First-principles data

| formula | symmetry | theory | unscreened intraband plasma energy [eV] | minimum unscreened ħω_p over polarizations [eV] | lowest plasmon energy [eV] | opaque-surface solar absorptance α$_{sol}$ [%] | T$_{lum}$ (film thickness 10 nm) [%] | spectral width of the indefinite-permittivity range [eV] |
|---|---|---|---|---|---|---|---|---|
| Zr$_4$RhCu | P4/mmm | DFT-r2SCAN | 3.65 | 2.85 | 13.20 | 39 | 18 | 0.00 |